Calculations on SrZn₂O₃ in Pmn2₁ with an optimally tuned hybrid (PBE-based) yield a tuned short-range Fock exchange fraction α of 27.2 % and a WF spread Ω for the orbital used to tune the hybrid of 1.18 Å².
With an optimally tuned hybrid (PBE-based), we obtain for Cu₂MoSe₄ in I-42m a tuned short-range Fock exchange fraction α of 21.2 % and a WF spread Ω for the orbital used to tune the hybrid of 2.76 Å².